Calculated properties

Q: What does r2SCAN give for BaMgPd2 intermetallic (space group No. 166)?
A: The reflectivity (450 nm) is 42 %, the reflectivity (550 nm) is 42 %, the reflectivity (633 nm) is 45 % and the reflectivity (650 nm) is 47 %.

Task: estimate the r2SCAN result for ScPd6Cu5 (space group Cmmm).
Answer: reflectivity (450 nm) 56 %, reflectivity (550 nm) 59 %, reflectivity (633 nm) 60 % and reflectivity (650 nm) 61 %

Task: estimate the r2SCAN result for Zr4Ni3Al16 intermetallic (space group No. 123).
Answer: reflectivity (450 nm) 51 %, reflectivity (550 nm) 50 %, reflectivity (633 nm) 52 % and reflectivity (650 nm) 53 %

Task: estimate the r2SCAN result for Sc2Ni3PtGa2 intermetallic (space group No. 156).
Answer: reflectivity (450 nm) 47 %, reflectivity (550 nm) 50 %, reflectivity (633 nm) 56 % and reflectivity (650 nm) 58 %

Task: estimate the r2SCAN result for scandium cobalt arsenide (ScCo2As2) (space group No. 129).
Answer: reflectivity (450 nm) 48 %, reflectivity (550 nm) 51 %, reflectivity (633 nm) 49 % and reflectivity (650 nm) 48 %

Q: What does r2SCAN give for iron cobalt germanide (Fe6CoGe) (space group No. 166)?
A: The reflectivity (450 nm) is 48 %, the reflectivity (550 nm) is 56 %, the reflectivity (633 nm) is 56 % and the reflectivity (650 nm) is 57 %.

Task: estimate the r2SCAN result for Ba2Ag5Au12 intermetallic (space group No. 166).
Answer: reflectivity (450 nm) 43 %, reflectivity (550 nm) 71 %, reflectivity (633 nm) 75 % and reflectivity (650 nm) 75 %

Task: estimate the r2SCAN result for BaAu2In5 intermetallic (space group No. 12).
Answer: reflectivity (450 nm) 68 %, reflectivity (550 nm) 69 %, reflectivity (633 nm) 71 % and reflectivity (650 nm) 71 %

Task: estimate the r2SCAN result for Cu2RhSeS2 (space group No. 12).
Answer: reflectivity (450 nm) 41 %, reflectivity (550 nm) 45 %, reflectivity (633 nm) 43 % and reflectivity (650 nm) 43 %

Q: What does r2SCAN give for gold gallium antimonide (Au3GaSb) (space group No. 11)?
A: The reflectivity (450 nm) is 59 %, the reflectivity (550 nm) is 62 %, the reflectivity (633 nm) is 64 % and the reflectivity (650 nm) is 65 %.

Task: estimate the r2SCAN result for Y4CO2N (space group No. 139).
Answer: reflectivity (450 nm) 22 %, reflectivity (550 nm) 27 %, reflectivity (633 nm) 24 % and reflectivity (650 nm) 24 %

Task: estimate the r2SCAN result for Sr2Mg7 intermetallic (space group No. 166).
Answer: reflectivity (450 nm) 70 %, reflectivity (550 nm) 74 %, reflectivity (633 nm) 74 % and reflectivity (650 nm) 74 %

Q: What does r2SCAN give for Ca2PtZn3Ga4 (space group P-4m2)?
A: The reflectivity (450 nm) is 52 %, the reflectivity (550 nm) is 61 %, the reflectivity (633 nm) is 72 % and the reflectivity (650 nm) is 73 %.

Q: What does r2SCAN+rVV10 give for AuBi intermetallic (space group No. 194)?
A: The reflectivity (450 nm) is 54 %, the reflectivity (550 nm) is 54 %, the reflectivity (633 nm) is 66 % and the reflectivity (650 nm) is 68 %.

Q: What does r2SCAN give for SrCu2P2 (space group I4/mmm)?
A: The reflectivity (450 nm) is 43 %, the reflectivity (550 nm) is 45 %, the reflectivity (633 nm) is 43 % and the reflectivity (650 nm) is 43 %.

Q: What does r2SCAN give for ScNi2Ag (space group P4/mmm)?
A: The reflectivity (450 nm) is 58 %, the reflectivity (550 nm) is 62 %, the reflectivity (633 nm) is 63 % and the reflectivity (650 nm) is 63 %.